Compound  Space group  Case  Theory  Result
rhombohedral CaPdAlGe  R3m, No. 160  -  PBEsol  atomic volume 20.5 Å3/atom
tetragonal Ag2AlBO4 (100) surface  I-4, No. 82  9.6 Å thick film  r2SCAN+rVV10  calculated E_g^dir 1.707 eV
rhombohedral Zr12AlGaO2  R-3, No. 148  -  PBEsol  electronic DOS in a window of about ±0.4 eV centered on the Fermi energy 0.917 states/eV per atom; mixing energy relative to Zr6AlO and Zr6GaO in the R-3 structure 0.221 meV/atom
rhombohedral perovskite LaGaO3  -  Gd dopant on a La site (Gd(La)), 1 out of 8  PBEsol+U  total magnetization of the cell 7 μ_B; max. atomic spin moment m_s 6.857 μ_B